First-principles data

H4CoO2BrCl (space group No. 8) | hybrid DFT (HSE06) | calculated band gap: 4.1 eV